DFT results

- Sb3Te4 in P63/m, no. 176: r2SCAN meta-GGA cell volume per atom 35.4 Å³ per atom
- GaLuO3 in Cmcm, no. 63: r2SCAN meta-GGA electron band mass 0.34 m0